Computed values

With RPBE + Boltzmann transport, we obtain for tetragonal IrO₂ (iridium oxide) (space group No. 136) (remark: the same calculation in r2SCAN missed its lab check) an electron mean free path λ along a at 295 K, from the ρλ product and the phonon-limited resistivity of 13.4 nm, a λ_c at 295 K, electron mean free path from (ρλ)_c/ρ_ph,c of 12.1 nm, a current-weighted electron MFP along a at 295 K of 15.2 nm and a current-weighted average electronic mean free path in the c direction at 295 K of 12.7 nm.
Calculations on a C-on-Ga substitution (C_Ga) in β-gallium oxide (space group No. 12) (tetrahedral Ga site, charge +1, C relaxed off the site, no free-carrier scattering, 1e20 defects/cm³, averaged over directions) with r2SCAN + T-matrix and Boltzmann transport (remark: this method missed its lab check on dopants that give free carriers; the defect's scattering is probably a little low; probably a little high, from the phonon mesh) yield a decrease in the lattice contribution to the thermal conductivity at 300 K of 19 % and an increase in thermal resistivity at 300 K of 13 m K/kW.
With rev-vdW-DF2, we obtain for H elimination from adsorbed cyclo[C(CH₂CH₃)(SiH)CHCHCHCH] to adsorbed cyclo[C(CH₂CH₃)(Si)CHCHCHCH] plus adsorbed H on the Si-terminated NiSi₂(111) surface (remark: this method missed its lab check) an intrinsic activation energy of the surface step, from the adsorbed reactant of 0.97 eV.
With PBEsol on rescaled r2SCAN geometries, we obtain for a free-standing 1.22 nm thick (11-20) film of Ru (space group P63/mmc) (9 atomic layers, 300 K, current along [0001]) (remark: not checked against measurements; functionals differ widely on its moments) a ballistic conductance divided by width (G_b/W) of 17.7 G₀/nm, a conductance per unit cross-section in the ballistic limit of 1.13 ×10¹⁵ S/m², a ballistic G/A as a fraction of the bulk value of 0.668 and a fraction of bulk conductivity at the same constant scattering time of 0.342.
With HSE06 on r2SCAN geometries, we obtain for an O atom (bonded to 3 Ga; 3.54 Å from the defect) at interstitial H (charge -1; as a hydroxyl; nearest metals Ga at 2.4 Å, Zn at 2.7 Å, In at 2.7 Å, In at 2.9 Å and Ga at 2.9 Å) in InGaZnO₄ (amorphous, low density, 4.75 g/cm³) (remark: such values missed their lab check; a learned potential made the glass; it may ionize in a larger cell; metals trap two of the electrons, and in HSE06 such forms are almost never as stable as charge +1) a C_Q (e²qQ/h) of ¹⁷O of 5.72 MHz.
Calculations on the gas-phase dissociative electron attachment e⁻ + Nb(NtBu)Cl3 → NbCl3⁻ + NtBu with PBE0-D3(BJ)//ωB97X-D3(BJ) (remark: not checked against measurements) yield an E_th (thermochemical, 0 K) of 3.38 eV.
With r2SCAN+rVV10, we obtain for the band of the N-C stretch of CH3 bonded to N (mixed with the skeletal bend at Hf bonded to three N and O; N-C stretch of CH2 bonded to C and N; the higher in wavenumber of 2 such; 3 modes per cell) at the reacting site after the step O-H* + Hf(NEtMe)4 → O-Hf(NEtMe)3* + HNEtMe on Ge(100)-2×1 saturated with one OH and one H per dimer (OH groups aligned on one side of the row) (1.3 nm² cell) (remark: not checked against measurements; this method's intensities are noisy on Si and Ge, and weak ones by twofold or more; the product may have lower forms) a surface-normal component of the infrared intensity per cell of 41 km/mol.
Calculations on an O atom (bonded to 1 Ga and 3 Zn; 3.18 Å from the defect) at an O vacancy holding one H (charge -1; as H on metal; the missing O was bonded to 2 Ga and 2 Zn; nearest metals Ga at 1.8 Å, Zn at 2.6 Å, Zn at 2.8 Å, Zn at 3.3 Å and Zn at 3.4 Å) in amorphous gallium-zinc oxide (1:2 Ga:Zn) with r²SCAN (remark: not checked against measurements; a learned potential made the glass; metals trap two of the electrons, and in HSE06 such forms are almost never as stable as charge +1; includes a lasting rearrangement of the glass; without the cell's charged background, about 0.2 eV higher per unit of positive charge; with the core hole its sign may differ) yield an initial-state O 1s core-level shift (CLS) from the mean O binding energy in the defect-free film of 0.42 eV and an O 1s BE shift (initial state only, same atom, defective minus pristine) of -0.02 eV.
With r2SCAN + Boltzmann transport with a constant mean free path, we obtain for hexagonal SrPt₅ (space group No. 191) (r2SCAN structure) (remark: this method missed its lab check; the mean Hall coefficient's sign depends on the scattering that is assumed; the bands' parts of the mean Hall coefficient nearly cancel, so unequal scattering could change even its sign) an ordinary low-field Hall coefficient R_H for B ∥ a at 295 K (negative for electrons) of -2.44 ×10⁻¹⁰ m³/C, a low-field ordinary Hall coefficient R_H at 295 K for B ∥ c of -0.086 ×10⁻¹⁰ m³/C and an ordinary R_H at 295 K (low-field limit, directional average, negative if electron-like) of -1.65 ×10⁻¹⁰ m³/C.
With binary-encounter-Bethe (BEB) theory on Hartree-Fock orbitals with an ωB97M-V threshold, we obtain for gaseous CrO2F2 (name: difluorodioxochromium) (remark: not checked against measurements; its ionization threshold is unsure; Hartree-Fock's electronic state may differ from DFT's) a Maxwell-averaged electron ionisation rate coefficient ⟨σv⟩ at T_e = 2 eV of 1.7e-17 m³/s, a Maxwell-averaged electron ionisation rate coefficient ⟨σv⟩ at T_e = 3 eV of 2.7e-16 m³/s, a Maxwell-averaged electron ionisation rate coefficient ⟨σv⟩ at T_e = 5 eV of 3.1e-15 m³/s and a Maxwell-averaged electron ionisation rate coefficient ⟨σv⟩ at T_e = 10 eV of 2.6e-14 m³/s.
With scalar-relativistic Hartree-Fock, we obtain for a two-atom system of uncharged Mo and Pd in free space (lowest electronic state found, spin-unrestricted) (remark: unlike r2SCAN's) a net number of unpaired electrons at 0.35 Å of 4, a net number of unpaired electrons at 0.4 Å of 4, a net number of unpaired electrons at 0.45 Å of 6, a net number of unpaired electrons at 0.6 Å of 6, a net number of unpaired electrons at 0.7 Å of 6 and a net number of unpaired electrons at 1.1 Å of 6.
With ωB97M-V/SMD//B3LYP-D4, we obtain for the aqueous cleavage of the Ti-O bond of TiF3-OTi(OH)3 (a cluster model of TiO2) by HF2⁻ (3 further explicit waters, etchant at 1 mol/L, a path on which the metal first binds the new group) (remark: this method missed its lab check; includes the metal's uptake of water; the metal may hold too few waters; forms with a further bridge, which can be much lower, were left out) an electronic energy change on forming the reactant complex from the isolated reactants of -106.7 kJ/mol, an electronic energy of the first saddle point (Ti–F bond making with H transfer) relative to the separated-reactant asymptote of -78.2 kJ/mol, an electronic energy of INT1 (scissile bond intact, new group other than water bound to the metal) relative to the isolated reactants of -121.0 kJ/mol, an electronic energy of the second transition state relative to the separated reactants (Ti-F forms and H transfer) of -108.4 kJ/mol, a relative electronic energy of intermediate 2 with the bond uncleaved and a new ligand other than water at the metal center (separated reactants = 0) of -149.2 kJ/mol and a TS3 electronic energy (H transfer, vs. free reactants) of -131.3 kJ/mol.